Within PBE+D3, ordered Mg₀.₂Hg₀.₂Zn₀.₆Te (R3m) is found to have a m_e* of 0.07 mₑ.
Li3N (P6/mmm) was studied in r2SCAN meta-GGA (remark: doubtful), where its m_e* equals 0.36 mₑ.
Pb3MgNb2O9 (P-3m1) was studied in r2SCAN meta-GGA (remark: doubtful), where its m_e* equals 0.32 mₑ.
Within DFT-LDA, Pb₂SnTiO₆ (R3m) is found to have a m_e* of 0.80 mₑ.
Within vdW-DF-C09, Sc₂Ge₂Te₅ (P-3m1) is found to have a m_e* of 0.50 mₑ.
α-PbO2-type GeO₂ was studied in DFT (PBEsol), where its m_e* equals 0.22 mₑ.
Within r2SCAN meta-GGA, Tl₂SrPbI₆ (C2/m) (biaxial ε_∥ = -3%, (001) plane) is found to have a m_e* of 0.35 mₑ.
delafossite CuYO2 (R-3m) was studied in vdW-DF-cx (remark: doubtful), where its m_e* equals 0.67 mₑ.